Calculated properties

crystal & system & theory & remark & result \\
\hline
baddeleyite-type hafnium oxide & titanium incorporated on the hafnium sublattice complexed with fluorine incorporated on the oxygen sublattice, charge -1, spin 1, on the O site with 3 Hf at a mean 2.08 Å, about C1 symmetry, nucleus: Hf with 7 O at 2.06 to 2.25 Å, 4.0 Å from the atom with the most spin & r2SCAN on HSE06 geometries & - & atomic spin population (Voronoi partitioning) 0.006 electrons \\
bare Al(111) & band of the antisymmetric Si-C stretch of CH3 bonded to Si (one mode per cell) at the reacting site after the step SiMe3* → SiMe2* + Me* (earlier: SiMe3(NMe2) dissociates at its bond to NMe2), 1.1 nm² cell & r2SCAN+rVV10 & the product may have lower forms & average bond length for the stretching mode 1.920 Å; k$_{∥}$ (Cartesian, interatomic, along the bond) 10.6 eV/Å² \\